{"compound": "pseudobrookite-type cobalt dititanate", "system": "point defect Vac_O×, O-rich", "method": "r2SCAN+U", "formation enthalpy [eV]": 5.65}
{"compound": "tetragonal perovskite strontium tantalum oxynitride", "system": "point defect Vac_O×, O-rich", "method": "r²SCAN", "formation enthalpy [eV]": 6.66}
{"compound": "O₄SnV", "space_group": "Cmmm", "system": "point defect Va_V×, V-rich", "method": "r2SCAN+U", "formation enthalpy [eV]": 8.42}
{"compound": "CdCs₂S₂", "space_group": "Ibam", "system": "point defect Vac_Cd×, Cd-rich", "method": "r2SCAN+rVV10", "formation enthalpy [eV]": 3.37}
{"compound": "NaNb2O4", "space_group": "Pbcm", "system": "neutral O vacancy, O-rich", "method": "r²SCAN", "formation enthalpy [eV]": 5.27}
{"compound": "Ho6As5Br", "space_group": "C2/m", "system": "neutral Br vacancy, Br-rich", "method": "r²SCAN", "formation enthalpy [eV]": 3.45}
{"compound": "Mn3Al2Ge", "space_group": "C2/m", "system": "neutral Mn vacancy, Mn-rich", "method": "r²SCAN", "formation enthalpy [eV]": 0.93}
{"compound": "N₂STe₂Y₄", "space_group": "C2/m", "system": "point defect Vac_N×, N-rich", "method": "r²SCAN", "formation enthalpy [eV]": 3.51}
{"compound": "GdO₄Pd₂", "space_group": "I4₁/a", "system": "point defect Vac_O×, O-rich", "method": "r²SCAN", "formation enthalpy [eV]": 2.46}
{"compound": "Cu₂Se₂SnTe", "space_group": "Imm2", "system": "point defect Vac_Cu×, Cu-rich", "method": "r²SCAN", "formation enthalpy [eV]": 0.31}
{"compound": "Co₆GeMn₅", "space_group": "Immm", "system": "point defect Vac_Co×, Co-rich", "method": "r²SCAN", "formation enthalpy [eV]": 1.85}
{"compound": "AsAuPtS₂", "space_group": "Cmc2₁", "system": "point defect Vac_S×, S-rich", "method": "r²SCAN", "formation enthalpy [eV]": 1.06}
{"compound": "Zr4Sn2CN", "space_group": "Pmma", "system": "neutral N vacancy, N-rich", "method": "r²SCAN", "formation enthalpy [eV]": 4.40}
{"compound": "N₃OTi₈", "space_group": "Cmmm", "system": "point defect Vac_N×, N-rich", "method": "r²SCAN", "formation enthalpy [eV]": 4.31}
{"compound": "La₂O₅Re", "space_group": "I4/m", "system": "point defect Vac_La×, La-rich", "method": "r²SCAN", "formation enthalpy [eV]": 10.49}
{"compound": "Si₄Y₅", "space_group": "P2₁/c", "system": "point defect Vac_Y×, Y-rich", "method": "r²SCAN", "formation enthalpy [eV]": 2.02}